Calculated properties

1. N on O's site near the interface of SiO2 on the polar faces of Al0.25Ga0.75N, 1.1 Å into the amorphous SiO2 from interface 1, the metal face, (0001), of Al0.25Ga0.75N against SiO2, at a site bonded to 1 Al + 1 Si: TASK (remark: one site in one model; shallow levels aren't counted) energetically favoured charge state with EF at the top of the Al0.25Ga0.75N valence band 2 e, equilibrium charge state with EF at the conduction band edge of Al0.25Ga0.75N -1 e